Simulation summary

When a random alloy of V3Si0.5Ga0.5 (Pm-3n) is calculated with r2SCAN, the heat of formation is -0.37 eV atom⁻¹.
We ran r2SCAN+U on triclinic nickel metavanadate and found that its net magnetic moment μ is 0.22 Bohr magnetons per atom.
We ran r2SCAN on the monoclinic SrMg₁₁Ag(0 0 1) surface (C2/m) (SrMg₂-terminated, with 2 Mg beneath and, on the other side, terminated by 2 Mg, with 2 Mg and MgAg beneath) and found that its average surface energy is 0.78 J m-2 and its mean tensile surface stress averaged over in-plane directions is 0.6 N/m.
When a neutral lanthanum vacancy (V_La) in orthorhombic LaZn₃As₃ (Pnma) (lanthanum chemical potential at its upper limit) is calculated with r2SCAN, the formation energy of the unrelaxed defect is 5.30 eV.